Calculated properties

rigid-ion Morse (force field) gives ordered Sn0.25Si0.75O2 (Pmmm, orthorhombic) (ε_biax = +2% in the (001) plane) an average volume per atom of 9.5 Å^3/atom.

PBE+U gives CrAsO4F (Pnma, orthorhombic) an average volume per atom of 13.3 Å^3/atom.